Computed values

| Compound | Space group | Theory | Magnetization M [μB per atom] |
|---|---|---|---|
| tetragonal SrTi2As2O | P4/mmm, tetragonal | r²SCAN | 0.00 |
| monoclinic Co2GeAs | P21/c, monoclinic | r²SCAN | 0.00 |
| monoclinic Cs2Na2NpS4 | C2/m, monoclinic | r²SCAN+rVV10 | 0.00 |
| orthorhombic Gd2PuO6 | Immm, orthorhombic | r²SCAN+U | 1.78 |